Calculated properties

Crystal; Symmetry; Case; Theory; Remark; Result
CoSi2; Fm-3m, cubic; Mg at the Co position (Mg_Co); r2SCAN meta-GGA; not checked against measurements; defect formation energy of dissolved Mg, chemical potentials fixed by bulk Mg and bulk Co 3.60 eV
SiI4 adsorbed on the (110) facet of Mo3Si with Si as the terminating layer; -; -; optB88-vdW//rev-vdW-DF2; "the same calculation in rev-vdW-DF2 missed its lab check; some starts fell apart, so it may be short-lived"; "chemisorption or physisorption energy (negative if bound) -2.56 eV; formation energy relative to HI(g), SiH4(g) and H2(g) -5.30 eV"
alpha-GaN; -; gallium–nitrogen divacancy (V_Ga–V_N), charge -1, spin 1/2, about C1 symmetry, nucleus: Ga with 4 N at 1.92 to 1.96 Å, 1.92 Å from the atom with the most spin, the higher in isotropic coupling's size of 2 such; HSE06 hybrid DFT; the isotropic part lacks core polarization; "smallest-magnitude principal value of the ⁶⁹Ga hyperfine tensor -99.2 MHz; ⁶⁹Ga principal hyperfine coupling constant (second largest in magnitude) -102 MHz; ⁶⁹Ga principal hyperfine coupling constant (largest in magnitude) -103 MHz"
amorphous SiO2 surface with an OH density of 4.1 nm⁻²; -; "(benzene)(1,3-cyclohexadiene)ruthenium adsorbed on a full inhibitor layer of bis(dimethylamino)dimethylsilane (bound by SiMe2(NMe2)2 + H* → SiC4H12N* + C2H7N; 2.1 per nm²), less one molecule per cell,, 1.45 nm² supercell, gas pressure 10 Pa"; transition-state theory on rev-vdW-DF2//r²SCAN+rVV10; "not checked against measurements; one patch of a glass that a learned potential made; the reference layer relaxed to a lower form; the slab has a lower form; with estimated vibrations"; log10 θ_eq of the intact molecule at 250 °C, neglecting reactions -7.9
a regular Si-Si bond near the interface of SiO2 on Si(001); -; 0.2 Å into the amorphous SiO2 from interface 2, total charge 0, reaction: Si-Si + NH3 → Si-NH2 + H-Si; RPBE; "one path at one site in one model; the bonds that change differ from those named; not checked against measurements"; "activation energy of the forward reaction 2.93 eV; energy of the transition state relative to the final state 0.69 eV; reaction energy 2.24 eV"
gaseous Al(vinyl)Cl2; -; -; PBE0-D3(BJ); -; "coordination bond length Al-C, central atom to ligand 1.916 angstrom; coordination bond length Al-Cl, central atom to ligand 2.085 angstrom; partial charge on the central Al from IAO population analysis 1.05 e; central-atom Al charge from Bader charge analysis 2.35 e"
the gas-phase reaction SiH3Cl → SiH3 + Cl; -; -; a collision-limit estimate on PBE0-D3(BJ) with Lindemann falloff; not checked against measurements; log10 of the upper-bound first-order rate constant (s⁻¹) at 300 °C under 100 Pa of N2 -25.9
In-Ga-Zn oxide (amorphous, 1:3:2 metal atomic ratio); -; "O atom (bonded to 2 In and 2 Ga; 3.59 Å from the defect) at an O vacancy holding two H (charge +2; as one H on metal and a hydroxyl; the missing O was bonded to 1 In, 1 Ga and 2 Zn; nearest metals Ga at 1.7 Å, Zn at 2.1 Å, Zn at 2.3 Å, In at 2.8 Å and Ga at 3.5 Å)"; HSE06 on r²SCAN geometries; "such values missed their lab check; a learned potential made the glass"; electric quadrupole coupling constant C_Q of the O-17 nucleus -1.90 MHz
N on O's site in amorphous In-Ga-Zn oxide (In:Ga:Zn = 2:3:1); -; at an O site originally bonded to Ga at 1.86 Å, Zn at 2.05 Å, In at 2.10 Å, In at 2.30 Å; r2SCAN meta-GGA; "a learned potential made the glass; not checked against measurements, and a related check on crystals missed; a single hole may be bound too weakly; one site in one model"; effective correlation energy U -0.62 eV
one Ne atom on free-standing monolayer h-BN with a ten-atom hole (two fused rings) whose 8 rim atoms each carry one H; -; the relaxed defect's two sides differ, and one is called the upper; RPBE-D3(0) on r²SCAN+rVV10 geometries; "r2SCAN+rVV10 missed its lab check on the few such cases measured; partly strain, at r2SCAN+rVV10's lattice constant; only a gas that has settled in a well meets a barrier"; ΔE_TS for permeation (vs. free gas) -0.018 eV
low-density amorphous structure of InGaZnO4 at 5.53 grams per cubic centimetre; -; "Ga atom (neighbours O at 1.77, 1.77 and 1.80 Å; nearest metal In at 3.17 Å; 2.23 Å from the defect) at an O vacancy (charge +2; the missing O was bonded to 2 In, 1 Ga and 1 Zn; nearest metals Ga at 2.2 Å, In at 2.3 Å, In at 2.6 Å, Zn at 3.7 Å and Zn at 3.7 Å)"; LAK ΔSCF on r²SCAN geometries; "not checked against measurements; a learned potential made the glass; includes a lasting rearrangement of the glass; without the cell's charged background, about 0.2 eV higher per unit of positive charge"; Ga 2p chemical shift in binding energy, referenced to the average of all Ga sites in the defect-free film 0.91 eV
monolayer MoS2 with 5.7 S per nm² replaced by Cl; -; removal of one surface atom as SCl2(g), 1.40 nm² surface cell; HSE06//r²SCAN+rVV10; "not checked against measurements; a rebuilt layer, which a real surface needn't reach; an upper bound"; lowest-energy removal cost among the sites examined, any ligands taken off the surface 7.41 eV
amorphous Ga2O3; -; "Ga atom (bonded to 5 O; 2.68 Å from the defect) at an O vacancy holding two H (charge 0; as two H on metals; the missing O was bonded to 3 Ga; nearest metals Ga at 1.6 Å, Ga at 1.8 Å, Ga at 2.7 Å, Ga at 2.8 Å and Ga at 3.4 Å)"; LAK on r²SCAN geometries; "such values missed their lab check; a learned potential made the glass"; C_Q (e²qQ/h) of ⁷¹Ga 44.6 MHz
isolated neutral Zr–Cs atom pair; -; most stable electronic state found; scalar-relativistic r²SCAN; -; "highest occupied molecular orbital (HOMO) energy at r = 0.35 Å -4.22 eV; highest occupied molecular orbital (HOMO) energy at r = 0.4 Å -3.64 eV; highest occupied molecular orbital (HOMO) energy at r = 0.45 Å -3.70 eV; highest occupied molecular orbital (HOMO) energy at r = 0.5 Å -4.26 eV; highest occupied molecular orbital (HOMO) energy at r = 0.6 Å -2.83 eV; highest occupied molecular orbital (HOMO) energy at r = 0.7 Å -3.08 eV"
adsorbed NH3 on the (10-15) surface of ruthenium; -; surface cell area 1.35 nm²; harmonic free energies on optB88-vdW//rev-vdW-DF2; rough, and ignores reactions; "equilibrium surface density of the adlayer, 200 °C, 10 Pa NH3 0.7 per nm²; equilibrium surface density of the adlayer, 300 °C, 10 Pa NH3 0.7 per nm²; equilibrium surface density of the adlayer, 400 °C, 10 Pa NH3 0.0 per nm²"
HCl adsorbed on AlN(10-10), with one OH on each top Al and one H on each top N; -; coverage 1.08 per nm², reacted: split into Cl (unbound) and H (on O), 1 Cl-H bond opened; r²SCAN+rVV10; the surface is metastable, as it has a lower form; nonlocal vdW term of the adsorption energy -0.16 eV
Mg_Al–O_N complex at the 180° domain wall lying in the (11-20) plane of wurtzite AlN; -; inversion domain boundary of armchair type, boundary area per complex 107 Å², charge state 0, constituents at (0.333, 0.667, 0) and (-0.333, 0.333, 0) in the nonpolar reference structure, boundary forced to stay flat as it advances; PBEsol on r²SCAN+rVV10 geometries; not checked against measurements; "overall migration barrier of the domain wall past the defect in the easier direction 1.981 eV; largest overall uphill energy for the domain wall to get past the defect, harder of the two directions 1.997 eV; domain-wall motion barrier without the defect, for the same wall area 1.873 eV"
amorphous Ga-Zn-O with Ga:Zn = 1:1; -; "Ga atom (bonded to 4 O; 3.95 Å from the defect) at an O vacancy holding one H (charge +1; as H on metal; the missing O was bonded to 2 Ga and 2 Zn; nearest metals Ga at 1.8 Å, Zn at 2.0 Å, Ga at 2.5 Å, Zn at 2.7 Å and Zn at 2.9 Å)"; r2SCAN meta-GGA; "not checked against measurements; a learned potential made the glass; without the cell's charged background, about 0.2 eV higher per unit of positive charge; with the core hole its sign may differ"; "Ga 1s binding energy shift in the initial-state approximation, relative to the Ga mean in the pristine film -0.10 eV; defect-induced initial-state shift in the Ga 1s binding energy of the same atom 0.00 eV"
hcp Co; -; substitutional Fe atom (Fe_Co); DFT (PBEsol); the same calculation in RPBE missed its lab check; "relaxation volume 0.8 Å^3; formation energy sensitivity to equibiaxial tensile strain in the (001) plane, ∂E_form/∂ε -3 meV/%; formation energy change per unit tensile strain under [100] uniaxial stress -1 meV/%"
dissociation of Si3H8* into SiH3SiH2SiH2* and H* on the Si-terminated C54 TiSi2(111) surface precovered with 10.3 Cl atoms/nm²; -; surface cell area 1.36 nm²; harmonic transition-state theory on r²SCAN+rVV10//rev-vdW-DF2; "the same calculation in rev-vdW-DF2 missed its lab check on clean surfaces' barriers; the surface itself rearranges; the layer rearranges into a lower form than its reference; an adsorbed state may be short-lived; it may split as it lands; the layer has a lower arrangement that the search missed; counts from the reactant's rearranged layer; the top may be too high, as its layer is in a higher form than the reactant's; may include a further rebuilding of the surface"; "log10(k_f/s⁻¹) at 200 °C -10.4; log10(k_f/s⁻¹) at 300 °C -6.5; log10(k_f/s⁻¹) at 400 °C -3.7"
AlTiN2; I41/amd, tetragonal; Ru hopping between interstitial positions, ordered phase of the alloy; optB86b-vdW on r²SCAN geometries; not checked against measurements; "diffusion barrier along [100] 1.53 eV; barrier to long-range 3D migration 1.62 eV; formation energy of the highest transition state for Ru migration, referenced to bulk Ru 10.50 eV"
α-GeSe; Pnma, orthorhombic; Ti at the Ge position (Ti_Ge), optimal growth conditions for doping, Ti at -3.03 eV and Ge at 0 eV on a chemical-potential scale where the pure elements are 0; r²SCAN+rVV10 with HSE06 band edges; not checked against measurements; "formation energy at the VBM for charge state +2 1.28 eV; formation energy at the VBM for charge state +1 1.46 eV; formation energy at the VBM for charge state 0 2.09 eV; formation energy at the VBM for charge state -1 3.26 eV; formation energy at the VBM for charge state -2 4.50 eV; formation energy (E_F = E_g/2) 2.09 eV"
gas-phase dissociative electron attachment e⁻ + Sb(SiMe3)2 → Sb(SiMe3)⁻ + SiMe3; -; -; PBE0-D3(BJ)//ωB97X-D3(BJ); not checked against measurements; minimum energy thermochemically required for the reaction at 0 K 1.07 eV
Al2Ti; Cmmm; Ti on Al's site, the 2b Al site, with the a axis shorter than b; PBEsol + dilute-defect thermodynamics; "not checked against measurements; it's magnetic in only some functionals"; effective energy of formation of the defect at low temperature, stoichiometric crystal 1.10 eV